| Crystal | Symmetry | Case | Theory | Remark | Result |
|---|---|---|---|---|---|
| carbon ditelluride | Pbcn, orthorhombic | at 1.5 GPa | r2SCAN+D3(BJ) | - | hole effective mass (harmonic mean over directions) 0.233 m_e |
| Al$_2$SSe$_2$ | I4$_1$md, tetragonal | at 1 GPa | TM | - | hole effective mass (harmonic mean over directions) 0.495 m_e |
| sodium hydroselenide | P4/nmm, tetragonal | - | r2SCAN+D3(BJ) | - | hole effective mass (harmonic mean over directions) 1.120 m_e; median optical excitation energy 7.089 eV |
| ZnSnPbSe$_3$ | P2$_1$/m, monoclinic | - | SOGGA | - | hole effective mass (harmonic mean over directions) 0.185 m_e |
| Bi$_4$SrBaO$_{12}$ | C2/m, monoclinic | -0.8% biaxial strain in the (001) plane | mBJ | doubtful | hole effective mass (harmonic mean over directions) 4.535 m_e |
| InHgTeI | P3m1, trigonal | -0.8% biaxial strain in the (0001) plane | MGGAC | - | hole effective mass (harmonic mean over directions) 0.437 m_e |
| MgBa$_2$As$_2$ | Ibam, orthorhombic | - | GLLB-SC | - | hole effective mass (harmonic mean over directions) 0.463 m_e |
| C$_9$H$_8$ClNO$_3$ | P-1, triclinic | - | rVV10 | doubtful | hole effective mass (harmonic mean over directions) 4.579 m_e |
| zinc antimonate | C2/m, monoclinic | at 20 GPa | DFT (r2SCAN) | doubtful | hole effective mass (harmonic mean over directions) 1.176 m_e |
| Hf$_2$PbSrO$_6$ | Pmma, orthorhombic | Pmma order with 67% unlike pairs | DFT (PBEsol) | - | hole effective mass (harmonic mean over directions) 0.725 m_e; median optical excitation energy 6.877 eV; E − E(Imm2 ordering) 0.674 meV atom⁻¹ |
| tetragonal silicon(IV) sulfide | I-42d, tetragonal | at 1.5 GPa | DFT (r2SCAN) | - | hole effective mass (harmonic mean over directions) 1.043 m_e |
| dibarium trisilicate | P2$_1$, monoclinic | -1.5% biaxial strain in the (001) plane | r2SCAN+D3(BJ)-ATM | doubtful | hole effective mass (harmonic mean over directions) 5.348 m_e |
| RuSrTeO$_6$ | P312, trigonal | - | DFT (r2SCAN) | - | hole effective mass (harmonic mean over directions) 1.837 m_e; arithmetic mean of the Voigt and Reuss shear moduli 46.02 GPa; E$_{Hill}$ 120.4 GPa; c$_{11}$ 231.2 GPa; c$_{12}$ 122.5 GPa; c$_{13}$ 56.70 GPa |
| WMg$_4$Te$_3$O$_{16}$ | C2, monoclinic | -2% biaxial strain in the (001) plane | DFT (PBEsol) | doubtful | hole effective mass (harmonic mean over directions) 5.948 m_e |
| ZnUSr$_2$O$_6$ | Fm-3m, cubic | - | PBEsol+U | doubtful | hole effective mass (harmonic mean over directions) 1.379 m_e |
| ScLuO3 | R-3c | on the lattice of YLuO3 | SCAN | - | hole effective mass (harmonic mean over directions) 0.830 m_e |
| Re$_2$Nb$_2$S$_7$Te | Pm, monoclinic | - | optB86b-vdW | - | hole effective mass (harmonic mean over directions) 1.262 m_e |
| YVNO | P4/mmm | - | DFT (r2SCAN) | - | hole effective mass (harmonic mean over directions) 0.892 m_e; maximum site-projected spin moment 2.435 μB |
| C6H8B2Te4 | P-1 | - | r2SCAN+rVV10 | - | hole effective mass (harmonic mean over directions) 1.517 m_e |
| C$_5$H$_8$Te$_3$ | C2/c, monoclinic | at 2 GPa | rVV10 | - | hole effective mass (harmonic mean over directions) 0.647 m_e |
| MoBa$_2$O$_5$ | I4mm, tetragonal | - | AM05 | doubtful | hole effective mass (harmonic mean over directions) 6.512 m_e |
| SrBaGeAs$_2$ | P2$_1$, monoclinic | +1.5% biaxial strain in the (001) plane | DFT (r2SCAN) | - | hole effective mass (harmonic mean over directions) 0.783 m_e; E$_{strained}$ − E$_{unstrained}$ 3.392 meV atom⁻¹; mean in-plane stress σ$_∥$ (positive = tensile) 1.250 GPa |
| face-centered cubic argon | - | - | rVV10 | doubtful | hole effective mass (harmonic mean over directions) 2.306 m_e |
| Ag3TeO3F3 | R3 | - | r2SCAN+rVV10 | doubtful | hole effective mass (harmonic mean over directions) 1.404 m_e |